Calculated properties

Calculations on a surface Zr atom (bonded to 6 O, and to N of the adsorbate; 1.4 Å below the adsorbate-free surface's top heavy atom; one of 2 alike) beside intact adsorbed Hf(NEtMe)4 on (-111)-oriented monoclinic ZrO2 after surface hydroxylation (4.5 × 10¹⁴ OH/cm² in bridging sites) (coverage 0.75 per nm²) with r²SCAN ΔSCF on r²SCAN+rVV10 geometries (remark: its lab check passed, but had no case like this; its calibration, in a metal, may not carry over; at best metastable, as a reacted form is lower; a bond of the surface opens; less sure for a transition metal in a compound) yield a Zr 3d5/2 binding energy (referenced to the vacuum level of the adsorbate-free surface, calibrated to one measured line) of 186.08 eV.
With r²SCAN ΔSCF on r²SCAN+rVV10 geometries, we obtain for a Zr atom (in C9H17N2Zr; bonded to 2 N and 5 C, and to 2 O of the surface) of the adsorbed product of the step O-H* + ZrCp(NMe2)3 → O-Zr(C5H5)(NMe2)2* + HNMe2 on amorphous HfO2 with 6.7 OH per nm² (coverage 0.84 per nm²) (remark: its lab check passed, but had no case like this; one small patch, and a learned potential made the glass; its calibration, in a metal, may not carry over; the product may have lower forms; less sure for a transition metal in a compound) a Zr 3d5/2 binding energy (referenced to the vacuum level of the adsorbate-free surface, calibrated to one measured line) of 185.45 eV.
With HSE06 ΔSCF on r²SCAN+rVV10 geometries, we obtain for a Zr atom (in C9H17N2Zr; bonded to 2 N and 5 C, and to 2 F of the surface) of reacted ZrCp(NMe2)3 (split into C9H17FN2Zr (with F from the slab, on F) and C2H6N (on Si)) on Si(100)-(2×1):F with F–Si–Si–F dimers (coverage 0.85 per nm²) (remark: its lab check passed, but had no case like this; its calibration, in a metal, may not carry over; other products may be lower; less sure for a transition metal in a compound) a Zr 3d5/2 binding energy (referenced to the vacuum level of the adsorbate-free surface, calibrated to one measured line) of 186.38 eV.